First-principles data

Crystal, Space group, System, Theory, Remark, "Charge-state -1 relaxation volume, Fermi level pinned to the valence band edge [Å^3]", Ω_rel for q = -1 with EF at the conduction-band minimum [Å^3], Change in formation energy per unit tensile biaxial strain in the (001) plane for charge state -1 with the Fermi level at the valence band maximum [meV/%], "Lowest slope of formation energy vs. tensile strain among defect orientations, uniaxial stress along [100], charge -1, Fermi level at the valence band maximum [meV/%]", "max. dE_f/dε over orientations (uniaxial stress ∥ [100], tensile ε > 0, q = -1, EF = E_VBM) [meV/%]"
alpha-Al2O3, "R-3c, No. 167", "H(i)–C(O) center, lowest-energy structure taken separately for each charge", HSE06, not checked against measurements, 8.1, -0.1, -269, -99, -90